Computed values

Crystal; Case; Functional; Remark; Principal ¹⁴N hyperfine value (smallest in size) [MHz]; Principal ¹⁴N hyperfine value (middle in size) [MHz]; Principal ¹⁴N hyperfine value (largest in size) [MHz]; Core-polarization part of the isotropic ¹⁴N hyperfine coupling [MHz]
AlN; germanium-sulfur pair (GeAl–SN), charge +1, spin 1/2, about Cs symmetry, nucleus: N with 3 Al at 1.89 to 1.91 Å and 1 Ge at 1.91 Å, 1.91 Å from the atom with the most spin; DFT-HSE06; this charge is never the stable one; 36.5; 36.8; 50.1; -3.72